Calculated properties

phonons at Γ and the response to a field (r2SCAN) gives antiperovskite Ca3BiN (space group Pm-3m) (temperature: 600, bands: hse06, carriers: electrons, doping: 19) a static dielectric constant εs (AMSET input) of 24.1 and an effective polar optical phonon energy of 35 meV.
phonons at Γ and the response to a field (r2SCAN+rVV10) gives Ag2SnCl6 (space group R-3, rhombohedral) a static dielectric constant εs (AMSET input) of 6.2 and an effective polar optical phonon energy of 22 meV.
phonons at Γ and the response to a field (r2SCAN) gives Ba4Bi2O (space group I4mm, tetragonal) a static dielectric constant εs (AMSET input) of 23.3 and an effective polar optical phonon energy of 18 meV.
phonons at Γ and the response to a field (r2SCAN+rVV10) predicts that MgCd2Se2S (space group Cmc21) has a static dielectric constant εs (AMSET input) of 8.3 and an effective polar optical phonon energy of 31 meV.
phonons at Γ and the response to a field (r2SCAN+rVV10) gives chalcopyrite MgGeSb2 a static dielectric constant εs (AMSET input) of 14.4 and an effective polar optical phonon energy of 27 meV.
phonons at Γ and the response to a field (r2SCAN+rVV10) predicts that ZnAlPSe (space group R3m, rhombohedral) has a static dielectric constant εs (AMSET input) of 9.4 and an effective polar optical phonon energy of 41 meV.
phonons at Γ and the response to a field (r2SCAN+U) predicts that mercurous tungstate (space group C2/c, monoclinic) (temperature: 900, bands: hse06, carriers: holes, doping: 19) has a static dielectric constant εs (AMSET input) of 16.0 and an effective polar optical phonon energy of 32 meV.
phonons at Γ and the response to a field (r2SCAN+rVV10) gives Sr5Bi2O2 (space group P4/mmm) a static dielectric constant εs (AMSET input) of 18.2 and an effective polar optical phonon energy of 25 meV.
phonons at Γ and the response to a field (r2SCAN) predicts that barium arsenate (space group R-3m, rhombohedral) has a static dielectric constant εs (AMSET input) of 18.5 and an effective polar optical phonon energy of 34 meV.
phonons at Γ and the response to a field (r2SCAN+rVV10) gives BiIn3S6 (space group P21/m) a static dielectric constant εs (AMSET input) of 43.4 and an effective polar optical phonon energy of 23 meV.
phonons at Γ and the response to a field (r2SCAN) predicts that MgCd7O8 (space group P3m1) has a static dielectric constant εs (AMSET input) of 10.5 and an effective polar optical phonon energy of 57 meV.
phonons at Γ and the response to a field (r2SCAN+rVV10) gives Ge2SeS (space group P21/m) a static dielectric constant εs (AMSET input) of 18.9 and an effective polar optical phonon energy of 30 meV.
phonons at Γ and the response to a field (r2SCAN) gives MgCdZn2O4 (space group I-42m, tetragonal) a static dielectric constant εs (AMSET input) of 8.5 and an effective polar optical phonon energy of 66 meV.
phonons at Γ and the response to a field (r2SCAN+rVV10) predicts that Tl3NbSe4 (space group I-43m, cubic) has a static dielectric constant εs (AMSET input) of 18.5 and an effective polar optical phonon energy of 13 meV.
phonons at Γ and the response to a field (r2SCAN) gives Mg3Se2S (space group Cc, monoclinic) a static dielectric constant εs (AMSET input) of 6.6 and an effective polar optical phonon energy of 46 meV.
phonons at Γ and the response to a field (r2SCAN) gives Cu4HfSe4 (space group I-42m) a static dielectric constant εs (AMSET input) of 9.3 and an effective polar optical phonon energy of 23 meV.